DFT results

[vdW-DF-cx] Hf4CN3 [C2/m, no. 12]: formation energy = -1.93 eV/atom
[LDA] half-Heusler TiNiGe [F-43m]: formation energy = -0.78 eV/atom
[WC] Si3CSn2 [Cm] (remark: doubtful: it includes the strain energy of another functional's geometry): formation energy = 0.30 eV/atom
[PET-OMAD-S (machine-learned potential)] Ti2GaC MAX phase: formation energy = -0.83 eV/atom
[LDA] TlPbI3 [Cmcm, no. 63] (remark: doubtful: it includes the strain energy of another functional's geometry): formation energy = -0.87 eV/atom
[rev-vdW-DF2] GeBiSbTe4, nanosheet: formation energy = -0.09 eV/atom
[r2SCAN] Pt2NiPdGe4 [Pm], 1 + 1 superlattice (remark: doubtful: it includes the strain energy of another functional's geometry): formation energy = -0.40 eV/atom
[LDA] SnSiCS, nanosheet (remark: doubtful: it includes the strain energy of another functional's geometry): formation energy = 0.31 eV/atom
[PBE] ordered Cs0.5Rb0.5O [Pmmn, no. 59], 1 + 1 superlattice (remark: doubtful: it includes the strain energy of another functional's geometry): formation energy = -0.92 eV/atom
[MACE-MPA-0 (machine-learned potential)] Ni2BC [Pmma], 1 + 1 superlattice: formation energy = 0.25 eV/atom
[PBE] PbSnSSe [R3m, no. 160]: formation energy = -0.48 eV/atom
[PET-OMat-S (machine-learned potential)] Eu4SeSTe2 [P4/mmm], 1 + 1 superlattice: formation energy = -1.85 eV/atom
[r2SCAN] Hf3Zr3AlSn [R3, no. 146], 1 + 1 superlattice: formation energy = -0.26 eV/atom
[WC] AgCuIn2Se4 [I-4, no. 82] (remark: doubtful: it includes the strain energy of another functional's geometry): formation energy = -0.37 eV/atom
[PW91] BaPbAsI [Pmm2, no. 25] (remark: doubtful: it includes the strain energy of another functional's geometry): formation energy = -0.75 eV/atom
[PBE] CuAgGa2O4 [P3m1, no. 156], 2 + 2 superlattice (remark: doubtful: it includes the strain energy of another functional's geometry): formation energy = -0.91 eV/atom
[PBE] Sr2TiRuO6 [P4/mmm, no. 123]: formation energy = -2.49 eV/atom
[BLYP] Cu2Sb-type MnAlGe [P4/nmm] (remark: doubtful: it includes the strain energy of another functional's geometry): formation energy = -0.10 eV/atom
[PBE] In2PSb [P-4m2]: formation energy = -0.12 eV/atom
[PET-OMAD-S+D3(BJ) (machine-learned potential)] ScBiSe2Te, sheet: formation energy = -0.82 eV/atom
[PET-MAD-S 1.6 (machine-learned potential)] ordered LiTa0.5Nb0.5NCl [P-6m2, no. 187], 1 + 1 superlattice: formation energy = -1.07 eV/atom
[PET-OMat-S (machine-learned potential)] LaYGe4 [P6/mmm, no. 191], 2 + 2 superlattice: formation energy = -0.58 eV/atom
[LDA] MgSn2I3Br3 [P31m, no. 157], 1 + 1 superlattice: formation energy = -1.09 eV/atom
[r2SCAN] ordered ZnTe0.25S0.25Se0.5 [P3m1, no. 156], 3 + 3 superlattice: formation energy = -0.77 eV/atom